First-principles data

Crystal	Case	Functional	Remark	Result
gaseous Sn(OH)(dmamp)	name: (1-dimethylamino-2-methyl-2-propoxo)(hydroxo)tin	ωB97M-V//ωB97X-D3(BJ)	-	change in the cation's energy on relaxing from the neutral's geometry -0.51 eV
gaseous TiF(NH2)	name: amidofluorotitanium	ωB97M-V//ωB97X-D3(BJ)	-	change in the cation's energy on relaxing from the neutral's geometry -0.21 eV; change in the anion's energy on relaxing from the neutral's geometry -0.04 eV
gaseous pyrimidine	-	ωB97M-V//ωB97X-D3(BJ)	-	change in the cation's energy on relaxing from the neutral's geometry (the cation is rearranged) -0.60 eV
gaseous VH3	name: vanadium trihydride	ωB97M-V//ωB97X-D3(BJ)	spin-contaminated	change in the cation's energy on relaxing from the neutral's geometry (the cation is rearranged) -2.78 eV